Calculated properties

vanadium molybdenum germanide (V6MoGe) in Cmmm was studied in r2SCAN, where its mean Bader basin volume V_Bader of V equals 12.0 Å³, its mean Bader basin volume V_Bader of Mo equals 18.3 Å³ and its mean Bader basin volume V_Bader of Ge equals 18.1 Å³.
Within r²SCAN+rVV10, platinum bismuth telluride (Pt2Bi2Te) in P2_1/m is found to have a mean Bader basin volume V_Bader of Pt of 22.9 Å³, a mean Bader basin volume V_Bader of Bi of 25.9 Å³ and a mean Bader basin volume V_Bader of Te of 28.9 Å³.
Within r2SCAN, Y2Ir4InSn3 in P-4m2 is found to have a mean Bader basin volume V_Bader of Y of 16.5 Å³, a mean Bader basin volume V_Bader of Ir of 25.4 Å³, a mean Bader basin volume V_Bader of In of 17.8 Å³ and a mean Bader basin volume V_Bader of Sn of 18.9 Å³.
Within r2SCAN, Hf2Ge in P-62m is found to have a mean Bader basin volume V_Bader of Hf of 17.3 Å³ and a mean Bader basin volume V_Bader of Ge of 23.7 Å³.
europium gold oxide (Eu3AuO6) in P-1 was studied in r2SCAN, where its mean Bader basin volume V_Bader of Eu equals 15.0 Å³, its mean Bader basin volume V_Bader of Au equals 18.0 Å³ and its mean Bader basin volume V_Bader of O equals 13.2 Å³.
Within r2SCAN, HfTiGe2Sb2 in P4mm is found to have a mean Bader basin volume V_Bader of Hf of 14.7 Å³, a mean Bader basin volume V_Bader of Ti of 11.1 Å³, a mean Bader basin volume V_Bader of Ge of 19.6 Å³ and a mean Bader basin volume V_Bader of Sb of 26.8 Å³.
Within r2SCAN, rhodium copper germanide (RhCuGe) in P4/nmm is found to have a mean Bader basin volume V_Bader of Rh of 16.3 Å³, a mean Bader basin volume V_Bader of Cu of 11.0 Å³ and a mean Bader basin volume V_Bader of Ge of 13.1 Å³.
Within r2SCAN, Ag2Zn6Al in C2/c is found to have a mean Bader basin volume V_Bader of Ag of 19.6 Å³, a mean Bader basin volume V_Bader of Zn of 15.2 Å³ and a mean Bader basin volume V_Bader of Al of 10.7 Å³.
Within r²SCAN+U+rVV10, C12H14MnN4O14 in P-1 is found to have a mean Bader basin volume V_Bader of Mn of 9.8 Å³, a mean Bader basin volume V_Bader of C of 8.3 Å³, a mean Bader basin volume V_Bader of O of 16.3 Å³, a mean Bader basin volume V_Bader of N of 8.1 Å³ and a mean Bader basin volume V_Bader of H of 3.3 Å³.
Within r2SCAN, intermetallic Y2Cu7 in R-3m is found to have a mean Bader basin volume V_Bader of Y of 15.4 Å³ and a mean Bader basin volume V_Bader of Cu of 15.2 Å³.
Within r²SCAN+rVV10, intermetallic SrAl in P6_3/mmc is found to have a mean Bader basin volume V_Bader of Sr of 39.2 Å³ and a mean Bader basin volume V_Bader of Al of 34.4 Å³.
cesium molybdenum sulfide (Cs3MoS3) in C2/m was studied in r²SCAN+rVV10, where its mean Bader basin volume V_Bader of Cs equals 38.3 Å³, its mean Bader basin volume V_Bader of Mo equals 17.3 Å³ and its mean Bader basin volume V_Bader of S equals 36.1 Å³.
Ti6InSb in Amm2 was studied in r2SCAN, where its mean Bader basin volume V_Bader of Ti equals 14.6 Å³, its mean Bader basin volume V_Bader of In equals 26.7 Å³ and its mean Bader basin volume V_Bader of Sb equals 29.3 Å³.
intermetallic Pt5Cu6Au in Cmmm was studied in r2SCAN, where its mean Bader basin volume V_Bader of Pt equals 17.1 Å³, its mean Bader basin volume V_Bader of Cu equals 10.2 Å³ and its mean Bader basin volume V_Bader of Au equals 17.0 Å³.
Within r2SCAN, intermetallic Ba2Au6InGa in C2/m is found to have a mean Bader basin volume V_Bader of Ba of 28.6 Å³, a mean Bader basin volume V_Bader of Au of 27.9 Å³, a mean Bader basin volume V_Bader of In of 20.8 Å³ and a mean Bader basin volume V_Bader of Ga of 14.5 Å³.
Within r2SCAN, intermetallic Pd15CuIn4 in P4/mmm is found to have a mean Bader basin volume V_Bader of Pd of 16.2 Å³, a mean Bader basin volume V_Bader of Cu of 11.4 Å³ and a mean Bader basin volume V_Bader of In of 14.5 Å³.